First-principles data

| Compound | System | Method | Remark | Free-surface segregation energy from an interstitial site in bulk Rh (negative if bound), solute on the Rh fracture surface [eV] |
|---|---|---|---|---|
| H at the Rh(111)/α-quartz SiO2(0001) coincidence interface with O-terminated SiO2 | one solute atom per 0.81 nm², matched at 13:4 surface cells, rotated by 13.9°, SiO2 strained by -1.5% and -1.5% | r²SCAN | not checked against measurements; an idealized interface, with no sites tried inside the SiO2; the host has moments that may be an artifact; the fracture surfaces are metastable; the bare oxygen-rich face may have a lower form | -2.27 |